At the r²SCAN+rVV10 level, a surface O atom (bonded to 2 H and Hf; donating an H bond to O; 0.3 Å below the adsorbate-free surface's top heavy atom) beside reacted HBr (split into Br (on Hf) and H (on O)) on hydroxylated monoclinic HfO2(-111) slab carrying 2.3 terminal OH groups, 2.3 bridging OH groups and 2.3 H2O molecules per square nanometer of surface (coverage 0.76 per nm²) (remark: other products may be lower) shows a shortest bond length O-H of 0.97 Å, a longest bond length O-H of 1.00 Å, a bond length O-Hf of 2.29 Å and a hydrogen-bond length from H to its acceptor (donated to O) of 1.70 Å.

At the DFT-PBEsol level, randomly distributed substitutional Zr on Al sites in Al [No. 225] (12.0 per 100 lattice sites) shows a shortest distance from Zr to the nearest Zr of 2.87 Å, a shortest distance from Zr to the nearest Al of 2.78 Å and a shortest distance from Al to the nearest Al of 2.68 Å.

At the r²SCAN+rVV10//rev-vdW-DF2 level, the reaction ZrI4(a) + H(a) → ZrI3(a) + HI(a) on Al-terminated (110) D0₂₃-ZrAl3 (remark: this method puts whole depositions too far uphill) shows a reaction energy (each species adsorbed separately) of 2.13 eV.

At the HSE06 (relaxed in HSE06) level, O-site vacancy in amorphous quaternary In–Mg–Zn–O, In:Mg:Zn = 3:1:2 (remark: a learned potential made the glass; not checked against measurements) shows a standard deviation over sites of the lowest single-hop barrier (charge +2, the vacancy moves) of 0.31 eV.

According to r²SCAN+rVV10, the etch step (*Si)2(*SiH)SiF + HF(g) + H2O(g) → (*Si)(*SiH)SiF2 + *SiH + H2O(g) (HF breaking the Si-Si back bond, with H2O as the proton's relay; doped with As; As in place of a subsurface Si, two bonds from the site) on H-terminated Si(100)-(2×1) (one H per dimer atom) (1.18 nm² cell) (remark: a state is metallic, and so sensitive to the k-mesh; for very heavy doping, and the dopant's effect is uncertain by about 0.1 eV) has a length of the new Si-F bond in the product of 1.60 Å and a length of the new Si-H bond in the product of 1.49 Å.

According to DD-PBE0 on HSE06 geometries, a Zn-site vacancy neighboring substitutional Li on the Zn site in wurtzite ZnO (charge -1, spin 1, about C1 symmetry, nucleus: Li with 4 O at 1.92 to 1.99 Å, part of the defect, 1.99 Å from the atom with the most spin) has an isotropic ⁷Li hyperfine coupling a of -1.48 MHz, an axial ⁷Li hyperfine coupling b (A∥ = a + 2b) of 1.44 MHz, a quadrupole coupling eQVzz/h of ⁷Li of -0.14 MHz and a net spin on the atom (in its Voronoi cell) of -0.002 electrons.

According to rev-vdW-DF2 with HSE06 band edges, interstitial P in ordered GeSe0.75S0.25 [No. 2] (an ordered alloy, with the pure elements as reservoirs) (remark: a lower state may be missing; not checked against measurements) has a formation energy with Fermi level in mid gap of 0.98 eV and a most stable charge with Fermi level in mid gap of -1 e.

According to rev-vdW-DF2, the reaction HCHO* → HCO* + H* on Ru(0001) precovered with 2.9 PF3 per nm² (1.02 nm² cell) has a C-H distance in the transition state (breaking bond) of 1.51 Å, a magnitude of the transition state's imaginary frequency (rigid slab) of 681 cm-1, a net Bader charge on the adsorbate in the transition state of -0.53 e and a zero-point correction to the forward barrier of -0.15 eV.

At the DD-r²SCAN level, N on S's site in 2H-MoS2 [P63/mmc] (net spin 1 μB at charge 0 and 0 μB at charge -1) (remark: from an extrapolated curve; such barriers missed their lab check, and real ones can be far lower) shows a classical capture barrier from the configuration-coordinate curves (hole capture at charge -1) of 0.76 eV.

According to r²SCAN+rVV10, MeOH adsorbed on bare 4H-SiC(11-20) (coverage 0.93 per nm², intact) (remark: at best metastable, as a reacted form is lower in r2SCAN+rVV10) has a net Bader charge on the adsorbate of -0.11 e and a vacuum level shift on adsorption of -0.77 eV.

According to PBEsol on r²SCAN geometries, a Ti vacancy (in the electrode's outer plane that the polarization points towards; nearest its centre are Zr at 0.2 Å, N at 2.1 Å and N at 2.2 Å) in a stack of orthorhombic Hf0.5Zr0.5O2 capacitor with TiN(111) electrodes (remark: atoms' shifts narrowly missed their lab check; one small model of the interface; atoms move off their sites; the stack's own moments are left out) has an initial-state Zr 3d binding-energy shift caused by the defect (one atom 0.2 Å from the defect's centre) of -1.80 eV, an initial-state N 1s binding-energy shift caused by the defect (one atom 2.1 Å from the defect's centre) of -0.09 eV, an initial-state N 1s binding-energy shift caused by the defect (one atom 2.2 Å from the defect's centre) of -0.06 eV, an initial-state N 1s binding-energy shift caused by the defect (one atom 2.4 Å from the defect's centre) of -0.58 eV, an initial-state O 1s binding-energy shift caused by the defect (one atom 2.4 Å from the defect's centre) of -0.08 eV and an initial-state Ti 2p binding-energy shift caused by the defect (mean over 2 atoms 2.9 Å from the defect's centre, the 3rd highest in value of 3 sorts there) of -0.29 eV.

According to DD-PBE0 on HSE06 geometries, S on O's site in MgO [Fm-3m] (charge +3, spin 1/2, about C1 symmetry, nucleus: S with 1 O at 1.69 Å and 6 Mg at 2.20 to 2.74 Å, part of the defect and with the most spin) (remark: this charge is never the stable one) has a net spin on the atom (in its Voronoi cell) of 0.390 electrons.

According to PBE0-D3(BJ)//ωB97X-D3(BJ), the gas-phase dissociative ionization e⁻ + Ru(CO)(tBu-dad) → Ru(tBu-dad)⁺ + CO + 2 e⁻ (tBu-dad: 1,4-di-tert-butyl-1,4-diazabutadiene) (remark: not checked against measurements; a ground state's spin is unsure) has a thermochemical threshold energy at 0 K of 7.68 eV.

According to RPBE//rev-vdW-DF2, the SiHCl3* → SiHCl2* + Cl* step on IrSi(011) with Si termination, axes b < a < c, and 5.1 F per nm² preadsorbed (1.57 nm² cell) (remark: the saddle has no imaginary mode on a rigid slab; the saddle is mainly another motion than the bond's breaking; the reactant is unbound in this method, so this means little) has an activation barrier from the adsorbed reactant of 1.61 eV.

At the TASK on r²SCAN geometries level, cubic ZnS (F-43m) with Br on 6.25% of the S sites (1.6×10²¹ cm⁻³) (periodic array of neutral dopants, at the undoped r2SCAN lattice, no spin-orbit coupling) (remark: the same calculation in HSE06 missed its lab check; the Fermi level is uncertain; the sampled k-points may miss some valleys) shows a Fermi level above the valence band edge of 4.658 eV and a rise of the absorption edge of 0.978 eV.

According to B3LYP-D4/C-PCM, the third transition state in the aqueous cleavage of the Hf-O bond of Hf(OH)3-OSi(OH)3 (a cluster model of a silicate of Hf) by HF (3 further explicit waters, etchant at 1 mol/L, a path on which the metal first binds the new group; at this point: Hf-O breaks) has a Hf-O distance (bond to the leaving group) of 2.790 Å and a magnitude of the imaginary frequency of 70 cm-1.

At the HSE06 ΔSCF on r²SCAN geometries level, a Ga atom (neighbours O at 1.86, 1.90 and 1.90 Å; H at 1.55 Å; nearest metal Ga at 2.77 Å; 1.55 Å from the defect) at interstitial H (charge -1; as H on metal; nearest metals Ga at 1.5 Å, Zn at 2.4 Å, Ga at 2.5 Å, Ga at 2.9 Å and Ga at 3.3 Å) in amorphous Ga-Zn-O with Ga:Zn = 2:1 (remark: not checked against measurements; a learned potential made the glass; usually not the lowest form at this charge; without the cell's charged background, about 0.2 eV higher per unit of positive charge) shows a core-level Ga 2p binding-energy shift (relative to its element's mean in the defect-free film) of -0.10 eV.

At the RPBE ΔSCF on r²SCAN+rVV10 geometries level, a C atom (in C5MoO5; bonded to O and Mo) of reacted Mo(CO)6 (split into C5MoO5 (on Cu) and CO (on Cu)) on Cu(100) (clean surface) (coverage 0.99 per nm²) (remark: not checked against measurements; other products may be lower; a charge-transfer final state, so the main line may lie higher) shows a core-level C 1s binding-energy shift (relative to C bonded to O and Mo in gaseous hexacarbonylmolybdenum, after adding the adsorbate-free surface's work function) of -2.69 eV.

At the r²SCAN+rVV10 level, a shorted capacitor of wurtzite Zn0.67Mg0.33O (0001) between Ti-ended TiC(111) electrodes (8 cation planes thick, ordered alloy with zigzag chains of the rarer cation, rock-salt TiC strained to fit the film, single domain, planes counted from the interface that the polarization points away from) (remark: not checked against measurements; the electrode is strained by up to 6.1%; an interface reacted) shows a mean cation Bader charge in cation plane 7 of 0.99 e and a mean cation Bader charge in cation plane 8 of 0.69 e.

According to ωB97X-D3(BJ), the reactant complex of the gas-phase oxidative addition Ru(CH2CHCHCH2)(CO)2 + H2O → RuH(CH2CHCHCH2)(OH)(CO)2 (singlet) has an entropy at 298 K and 1 bar relative to the separated reactants of -138.4 J/(mol K) and a total Hirshfeld charge on the first reactant's atoms of -0.16 e.

According to r²SCAN on r²SCAN+rVV10 geometries, one H2 molecule in GeO2 (amorphous) (at one cell's bottleneck, in a ring of 8 Ge and 8 O atoms, centred 2.21 Å from the nearest atom of the undisturbed glass, closest contact H to O 2.07 Å) (remark: not checked against measurements; a learned potential made the glass) has a barrier to permeation (highest point of the easiest path through the glass, relative to the free gas) of 0.31 eV and a barrier to diffusion (highest point of the easiest path through the glass, relative to the lowest site) of 0.36 eV.

At the ωB97M-V/SMD//B3LYP-D4 level, the transition state in the aqueous cleavage of the Si-F bond of Si(SiH3)3-F (a cluster model of silicon after a halogen's etch) by acid hydrolysis with H3O⁺ (6 further explicit waters, etchant at 1 mol/L, direct path with no adduct; at this point: Si-O forms, Si-F breaks and 2 H transfers) shows a Si-F Wiberg bond order (bond to the leaving group) of 0.27, an intrinsic atomic orbital charge on the central Si of 0.51 e, an intrinsic atomic orbital charge on the leaving F of -0.64 e and a Si-O Wiberg bond order (forming bond) of 0.48.

At the r²SCAN-D4//ωB97X-D3(BJ) level, the product complex of the gas-phase protolysis Hf(N(CH3)2)3Cp + HCl → Hf(N(CH3)2)2CpCl + HN(CH3)2 (singlet) (remark: not checked against measurements) shows an enthalpy at 298 K relative to the separated reactants of -150.6 kJ/mol.

According to RPBE//rev-vdW-DF2, the reaction MoCp2* → Mo(cyclo[CCHCHCHCH])(Cp)* + H* on Si-terminated Mo5Si3(110) (remark: this method puts whole depositions too far uphill) has a reaction energy (each species adsorbed separately) of -0.78 eV.